Computed values

Q: What does hybrid DFT (HSE06) give for Hf4 Sc1 Ti1 in Amm2, orthorhombic?
A: The ΔH_f is 0.01 eV atom⁻¹.

Task: estimate the r²SCAN+D3(BJ)-ATM+SOC result for Cs1 K1 Mg4 P4 Rb2 in I4mm, tetragonal.
Answer: ΔH_f -0.80 eV atom⁻¹

Q: What does r²SCAN+SOC give for Mo3 Nb1 Ta2 in Amm2, orthorhombic?
A: The ΔH_f is -0.11 eV atom⁻¹.

Experiment gives Te2 Ti1 (P-3m1) a formation enthalpy of -50.9 kcal/mol, or -0.736 eV/atom.
Task: estimate the r²SCAN+SOC result for Te2 Ti1 in Pbcn, orthorhombic (remark: doubtful: it includes the strain energy of another functional's geometry).
Answer: ΔH_f -0.72 eV atom⁻¹

Task: estimate the hybrid DFT (HSE06) result for AgGaSnO4 in I-4.
Answer: ΔH_f -1.30 eV atom⁻¹

Q: What does rev-vdW-DF2 give for ScAu5Si in P4/mmm (remark: doubtful: it includes the strain energy of another functional's geometry)?
A: The ΔH_f is -0.33 eV atom⁻¹.

Q: What does DFT-LDA give for SrAg2Se2 in P-3m1?
A: The ΔH_f is -0.87 eV atom⁻¹.

Task: estimate the r²SCAN+SOC result for N2 Nb1 Ta1 in P-6, hexagonal.
Answer: ΔH_f -1.35 eV atom⁻¹